Calculated properties

Calculations on S on N's site in wurtzite AlN in P63mc (charge 0, spin 1/2, about Cs symmetry, nucleus: N with 4 Al at 1.88 to 1.89 Å, 1.89 Å from the atom with the most spin) with PBEsol on HSE06 geometries yield an isotropic ¹⁴N hyperfine coupling a of 27.0 MHz, an axial ¹⁴N hyperfine coupling b (A∥ = a + 2b) of 0.92 MHz, a quadrupole coupling eQVzz/h of ¹⁴N of -0.39 MHz and a net spin on the atom (in its Voronoi cell) of 0.032 electrons.